MgBiAsO4 [Cm] / MGGAC / m_e* 0.55 mₑ
BaSrAuAs [F-43m] / EV93 / m_e* 0.16 mₑ
Mg5CdS2Se4 [P1] / HISS+SOC / m_e* 0.23 mₑ
ordered In0.2Al0.8N [R-3m] / SCAN+rVV10 / m_e* 0.54 mₑ
ordered In0.5Al0.5N [P3m1], +0.5% uniaxial strain along [0001] / LAK / m_e* 0.19 mₑ
aluminium monoxycarbide (Al2CO) [I-42d] / SCAN+rVV10 / m_e* 0.37 mₑ
Cs2AlF5 [P4/mmm] / PBEsol+D3(BJ) / m_e* 0.60 mₑ
In2Al5P3As4 [R3m] / vdW-DF3-opt2 / m_e* 0.35 mₑ
CsLiTe [P4/nmm] / TPSS / m_e* 0.36 mₑ
Sc3AuO6 [P-1] / DFT (PBEsol) / m_e* 1.71 mₑ
ordered Ge0.7Si0.3 [R3m] / MVS / m_e* 0.26 mₑ
LuScS2F2 [Imma] / r2SCAN meta-GGA / m_e* 0.47 mₑ
Al3GaN3P [Cm] / r²SCAN+D3(BJ)-ATM / m_e* 0.28 mₑ
HfZrTiTeS5 [P1] / r²SCAN+D3(BJ) (remark: doubtful) / m_e* 0.70 mₑ
Fr2AuScBr2Cl4 [I4/mmm] / AM05 / m_e* 0.53 mₑ
ordered RaMg2Se2.5S0.5 [C2] / r2SCAN meta-GGA / m_e* 0.42 mₑ